formula & space group & theory & result \\
\hline
monoclinic CaIn2F8 & C2/m & DFT-r2SCAN & mean force-constant self-term for Ca 150 N/m; mean force-constant self-term for In 319 N/m; mean force-constant self-term for F 115 N/m \\
monoclinic FeTh2Se5 & C2/c & DFT-r2SCAN & mean force-constant self-term for Fe 53 N/m; mean force-constant self-term for Th 133 N/m; mean force-constant self-term for Se 98 N/m \\